With AM05, we obtain for a (110) film of MnFe2Ge (manganese iron germanide) (thickness ≈ 8 Å) a mean density of states in a window of roughly ±0.2 eV centred on E_F of 0.924 states/eV per atom, a spin polarisation in the vicinity of the Fermi level of -9.06 % and a largest local spin magnetic moment μ_spin of 2.970 Bohr magnetons.